Calculated properties

We ran PBEsol on HSE06 geometries on the Vac_Si–Li_i pair in c-Si (charge +1, spin 1, about C3v symmetry, nucleus: Si with 3 Si at 2.35 to 2.36 Å, 3.93 Å from the atom with the most spin) (remark: rough, as it's sensitive to the k-mesh; the isotropic part lacks core polarization) and found that its ²⁹Si a_iso is -1.59 MHz and its A_dip(²⁹Si) (A∥ = A_iso + 2A_dip) is 1.74 MHz.